Calculated properties

Compound  Space group  Method  Mass per unit volume [g/cm^3]  Energy relative to competing phases [meV per atom]  Cohesion energy [eV per atom]
LiBiSe2  R-3m  r2SCAN  6.39  -14  3.05